compound	case	functional	remark	result
single-layer WSe2	one impact of a neutral 25 eV Xe atom, incident along the normal, on a line that passes 0.51 Å from Se at the top and 1.48 Å from W 1.7 Å below the top, slab at 0 K, at the moment of the greatest force on the projectile	r2SCAN molecular dynamics	one trajectory, not a mean	F_net on the projectile 25.9 eV/Å; rNN(projectile–Se) 2.00 Å; projectile depth below the topmost host atom (negative if above) -1.55 Å; projectile KE 8.41 eV
Si(100)-(2×1), with one Br on each dimer atom	one impact of a neutral 50 eV Ar atom, incident at 75° from the normal, on a line that passes 1.18 Å from Br 2.1 Å above the top and 0.66 Å from Br 2.1 Å above the top, slab at 0 K, at the moment of the greatest force on the projectile	r2SCAN molecular dynamics	one trajectory, not a mean	F_net on the projectile 22.0 eV/Å; rNN(projectile–Br) 1.85 Å; projectile depth below the topmost host atom (negative if above) -3.27 Å; projectile KE 40.66 eV
fluorinated m-HfO2(-111) slab with F coverage of 18.3 nm⁻²	one impact of a neutral 25 eV Ar atom, incident at 75° from the normal, on a line that passes 0.66 Å from F 1.8 Å above the top and 1.29 Å from F 1.0 Å above the top, slab at 0 K, at the moment of the greatest force on the projectile	r2SCAN molecular dynamics	one trajectory, not a mean	F_net on the projectile 17.4 eV/Å; rNN(projectile–F) 1.72 Å; projectile depth below the topmost host atom (negative if above) -3.02 Å; projectile KE 17.79 eV